Computed values

* reaction NbH3Cp2(g) + Si2Cl6(g) + 5/2 H2(g) → NbSi2(s) + 2 CpH(g) + 6 HCl(g): RPBE//rev-vdW-DF2 (remark: this method missed its lab check, putting depositions too far uphill) reaction energy from total electronic energies 3.19 eV, Gibbs free energy change at 200 °C for gaseous reactants and products each at 1 bar 0.66 eV, Gibbs free energy change at 300 °C for gaseous reactants and products each at 1 bar 0.12 eV, Gibbs free energy change at 400 °C for gaseous reactants and products each at 1 bar -0.40 eV
* reaction 2 RuCl4(g) + 7/3 Si3H8(g) → Ru2Si3(s) + 4 SiCl2(g) + 28/3 H2(g): optB88-vdW//rev-vdW-DF2 (remark: this method missed its lab check, putting depositions too far uphill) reaction energy from total electronic energies -7.84 eV, Gibbs free energy change at 200 °C for gaseous reactants and products each at 1 bar -13.07 eV, Gibbs free energy change at 300 °C for gaseous reactants and products each at 1 bar -14.04 eV, Gibbs free energy change at 400 °C for gaseous reactants and products each at 1 bar -15.02 eV
* reaction Ta((CH3)3CN)(N(CH3)2)3(g) + 3 [Al(CH3)2Cl]2(g) → Al3Ta(s) + 3 Al(CH3)Cl2(g) + CH3C(CH2)CH3(g) + 3 CH3NCH2(g) + 3/2 C2H4(g) + HCN(g) + 2 H2(g) + 5 CH4(g): rev-vdW-DF2 (remark: this method missed its lab check, putting depositions too far uphill) reaction energy from total electronic energies 8.72 eV, Gibbs free energy change at 200 °C for gaseous reactants and products each at 1 bar -0.28 eV, Gibbs free energy change at 300 °C for gaseous reactants and products each at 1 bar -1.95 eV, Gibbs free energy change at 400 °C for gaseous reactants and products each at 1 bar -3.60 eV
* reaction MoOF4(g) + 2 Al(CH3)3(g) → Mo(s) + 2 Al(CH3)F2(g) + CO(g) + 3 CH4(g): RPBE//rev-vdW-DF2 (remark: this method missed its lab check, putting depositions too far uphill) reaction energy from total electronic energies -3.99 eV, Gibbs free energy change at 200 °C for gaseous reactants and products each at 1 bar -5.65 eV, Gibbs free energy change at 300 °C for gaseous reactants and products each at 1 bar -5.99 eV, Gibbs free energy change at 400 °C for gaseous reactants and products each at 1 bar -6.32 eV
* reaction RuSi(s) + SiH2Cl2(g) → 1/2 Ru2Si3(s) + 1/2 SiCl4(g) + H2(g): RPBE//rev-vdW-DF2 (remark: not checked against measurements) reaction energy from total electronic energies -0.23 eV, Gibbs free energy change at 200 °C for gaseous reactants and products each at 1 bar -0.40 eV, Gibbs free energy change at 300 °C for gaseous reactants and products each at 1 bar -0.43 eV, Gibbs free energy change at 400 °C for gaseous reactants and products each at 1 bar -0.46 eV
* reaction Mo((CH3)3CN)2(N(CH3)2)2(g) + Si2H6(g) → MoSi2(s) + 2 CH3C(CH2)CH3(g) + 2 CH3NCH2(g) + 5 H2(g) + N2(g): RPBE//rev-vdW-DF2 (remark: this method missed its lab check, putting depositions too far uphill) reaction energy from total electronic energies 1.10 eV, Gibbs free energy change at 200 °C for gaseous reactants and products each at 1 bar -4.85 eV, Gibbs free energy change at 300 °C for gaseous reactants and products each at 1 bar -5.91 eV, Gibbs free energy change at 400 °C for gaseous reactants and products each at 1 bar -6.97 eV
* the reaction Co(iPr-dad)2(g) + 2 SiH2I2(g) → CoSi2(s) + 3 CH3CCH(g) + 2 CH3CN(g) + 1/2 C2H4(g) + 2 HCN(g) + 5 H2(g) + 4 HI(g), iPr-dad: 1,4-diisopropyl-1,4-diazabutadiene: r²SCAN+rVV10//rev-vdW-DF2 (remark: this method missed its lab check, putting depositions too far uphill) reaction energy from total electronic energies 15.40 eV, Gibbs free energy change at 200 °C for gaseous reactants and products each at 1 bar 3.93 eV, Gibbs free energy change at 300 °C for gaseous reactants and products each at 1 bar 1.94 eV, Gibbs free energy change at 400 °C for gaseous reactants and products each at 1 bar -0.07 eV
* reaction Al(CH3CH(CH2)CH3)3(g) + Rh(CH2CHCH2)3(g) → RhAl(s) + 3 CH3C(CH2)CH3(g) + 3 CH2CCH2(g) + 3 H2(g): RPBE//rev-vdW-DF2 (remark: this method missed its lab check, putting depositions too far uphill) reaction energy from total electronic energies 2.28 eV, Gibbs free energy change at 200 °C for gaseous reactants and products each at 1 bar -3.73 eV, Gibbs free energy change at 300 °C for gaseous reactants and products each at 1 bar -4.79 eV, Gibbs free energy change at 400 °C for gaseous reactants and products each at 1 bar -5.84 eV
* reaction 1/2 [RhCl(CO)2]2(g) + 4 SiH2Cl2(g) → RhSi(s) + 3 SiHCl3(g) + 2 CO(g) + 5/2 H2(g): optB88-vdW//rev-vdW-DF2 (remark: this method missed its lab check, putting depositions too far uphill) reaction energy from total electronic energies -0.91 eV, Gibbs free energy change at 200 °C for gaseous reactants and products each at 1 bar -2.69 eV, Gibbs free energy change at 300 °C for gaseous reactants and products each at 1 bar -3.02 eV, Gibbs free energy change at 400 °C for gaseous reactants and products each at 1 bar -3.35 eV
* reaction 3 Ni(iPr-dad)2(g) + 1/2 [AlCl3]2(g) → Ni3Al(s) + 6 CH3CCH(g) + 9 C2H2(g) + 12 HCN(g) + 39/2 H2(g) + 3 HCl(g), iPr-dad: 1,4-diisopropyl-1,4-diazabutadiene: rev-vdW-DF2 (remark: this method missed its lab check, putting depositions too far uphill) reaction energy from total electronic energies 62.70 eV, Gibbs free energy change at 200 °C for gaseous reactants and products each at 1 bar 22.28 eV, Gibbs free energy change at 300 °C for gaseous reactants and products each at 1 bar 15.30 eV, Gibbs free energy change at 400 °C for gaseous reactants and products each at 1 bar 8.28 eV
* the reaction 3/4 TiSi2(s) + SiHCl3(g) → 5/2 Si(s) + 3/4 TiCl4(g) + 1/2 H2(g): rev-vdW-DF2 (remark: this method missed its lab check, putting depositions too far uphill) reaction energy from total electronic energies -0.21 eV, Gibbs free energy change at 200 °C for gaseous reactants and products each at 1 bar -0.34 eV, Gibbs free energy change at 300 °C for gaseous reactants and products each at 1 bar -0.36 eV, Gibbs free energy change at 400 °C for gaseous reactants and products each at 1 bar -0.38 eV
* reaction 3/2 MoSi2(s) + MoF6(g) → 1/2 Mo5Si3(s) + 3/2 SiF4(g): r²SCAN+rVV10//rev-vdW-DF2 (remark: this method missed its lab check, putting depositions too far uphill) reaction energy from total electronic energies -5.92 eV, Gibbs free energy change at 200 °C for gaseous reactants and products each at 1 bar -6.27 eV, Gibbs free energy change at 300 °C for gaseous reactants and products each at 1 bar -6.35 eV, Gibbs free energy change at 400 °C for gaseous reactants and products each at 1 bar -6.42 eV
* deposition of Ir(s) from IrF6(g) and 3/2 N2H4(g), releasing 3/2 N2(g) and 6 HF(g): r²SCAN+rVV10//rev-vdW-DF2 (remark: this method missed its lab check, putting depositions too far uphill) reaction energy from total electronic energies -5.99 eV, Gibbs free energy change at 200 °C for gaseous reactants and products each at 1 bar -9.70 eV, Gibbs free energy change at 300 °C for gaseous reactants and products each at 1 bar -10.40 eV, Gibbs free energy change at 400 °C for gaseous reactants and products each at 1 bar -11.10 eV
* the reaction RhCl(PF3)2(g) + 2 O3(g) → Rh(s) + 2 POF3(g) + 1/2 Cl2(g) + 2 O2(g): rev-vdW-DF2 (remark: this method missed its lab check, putting depositions too far uphill) reaction energy from total electronic energies -7.42 eV, Gibbs free energy change at 200 °C for gaseous reactants and products each at 1 bar -8.21 eV, Gibbs free energy change at 300 °C for gaseous reactants and products each at 1 bar -8.38 eV, Gibbs free energy change at 400 °C for gaseous reactants and products each at 1 bar -8.54 eV
* TiBr4(g) + Si3H8(g) → TiSi(s) + 2 SiBr2(g) + 4 H2(g): rev-vdW-DF2 (remark: this method missed its lab check, putting depositions too far uphill) reaction energy from total electronic energies 2.53 eV, Gibbs free energy change at 200 °C for gaseous reactants and products each at 1 bar 0.08 eV, Gibbs free energy change at 300 °C for gaseous reactants and products each at 1 bar -0.37 eV, Gibbs free energy change at 400 °C for gaseous reactants and products each at 1 bar -0.83 eV
* reaction 3 Mo(PF3)6(g) + SiCl4(g) + 2 H2(g) → Mo3Si(s) + 18 PF3(g) + 4 HCl(g): RPBE//rev-vdW-DF2 (remark: this method missed its lab check, putting depositions too far uphill) reaction energy from total electronic energies 7.04 eV, Gibbs free energy change at 200 °C for gaseous reactants and products each at 1 bar -6.92 eV, Gibbs free energy change at 300 °C for gaseous reactants and products each at 1 bar -9.57 eV, Gibbs free energy change at 400 °C for gaseous reactants and products each at 1 bar -12.15 eV